First-principles data

| Formula | Space group | System | Method | Remark | Formation enthalpy [eV] |
|---|---|---|---|---|---|
| tetragonal Y-Ti-Pd compound YTi2Pd9 | P4/mmm, #123 | neutral antisite Y on the Pd sublattice (Y_Pd) (site 3 of 4), vs. pure elements, 24 atoms/cell | DFT (r2SCAN) | - | 2.10 |
| MgSc3Fe8 | R3m | neutral Sc vacancy (next to 12 Fe, 3 Mg and 1 Sc), 36-atom cell, from the pure elements | r²SCAN+rVV10 | doubtful: it includes the strain energy of another functional's geometry | 3.58 |
| Ni3Ag3Sn2 | Pmm2 | neutral Sn vacancy (site 2 of 2), 32-atom cell, from the pure elements | DFT (LDA) | doubtful: it includes the strain energy of another functional's geometry | 2.50 |
| tetragonal In4AsSb3 | I-42m, #121 | neutral antisite In on the As sublattice (In_As), vs. pure elements, 32 atoms/cell | r²SCAN+SOC | doubtful: it includes the strain energy of another functional's geometry | 1.40 |
| tetragonal Ba-Zn-Bi compound BaZn2Bi2 | I4/mmm, #139 | neutral Ba self-interstitial (Ba_i), vs. pure elements, 25 atoms/cell | hybrid DFT (HSE06) | doubtful: it includes the strain energy of another functional's geometry | 2.16 |
| tetragonal Sr2MgPd4Si3 (strontium magnesium palladium silicide) | P-4m2, #115 | neutral antisite Mg on the Si sublattice (Mg_Si) (5-fold site), vs. pure elements, 40 atoms/cell | DFT-PBEsol | - | 0.79 |
| Ti2Ir2NiCuGa2 | P-4m2 | neutral Ti-on-Cu antisite, 32-atom cell, from the pure elements | GAM | doubtful: it includes the strain energy of another functional's geometry | -0.49 |
| tetragonal Ba2CuGa3Ge4 (barium copper gallium germanide) | P-4m2, #115 | neutral Ge self-interstitial (Ge_i), vs. pure elements, 30 atoms/cell | PET-OMat-S (machine-learned potential) | - | 1.41 |
| La2RuIrP2O2 | P-4m2 | neutral P vacancy, 32-atom cell, from the pure elements | DFT (r2SCAN) | - | 3.60 |
| orthorhombic Hf5Ti5Ge6 (hafnium titanium germanide) | Amm2, #38 | neutral Ge monovacancy (V_Ge) (site 3 of 4), vs. pure elements, 32 atoms/cell | DFT (r2SCAN) | - | 4.24 |
| cubic dinickel boride | Fm-3m, #225 | neutral B monovacancy (V_B), 24-atom simulation cell, B-rich chemical potentials | DFT (LDA) | doubtful: it includes the strain energy of another functional's geometry | 2.72 |
| tetragonal Sr-Ca-Y-Pd compound SrCa2YPd | P4/mmm, #123 | neutral Ca monovacancy (V_Ca) (site 2 of 2), vs. pure elements, 30 atoms/cell | DFT (r2SCAN) | - | 1.34 |
| SnSi2Ge3 | P63mc | neutral Ge vacancy (next to 4 Si), 36-atom cell, from the pure elements | DFT-PBEsol | - | 2.35 |
| monoclinic CdZn3O4 (cadmium zinc oxide) | P21, #4 | neutral Cd monovacancy (V_Cd), vs. pure elements, 32 atoms/cell | DFT-PBEsol | - | 4.28 |
| BaZnCr2O8 | R-3 | neutral Ba vacancy, 48-atom cell, from the pure elements | hybrid DFT (HSE06) | doubtful: it includes the strain energy of another functional's geometry | 12.38 |
| tetragonal Au-Ag-Zn compound Au12AgZn3 | P4/mmm, #123 | neutral Au monovacancy (V_Au) (site 3 of 5), vs. pure elements, 32 atoms/cell | DFT (r2SCAN) | - | 0.41 |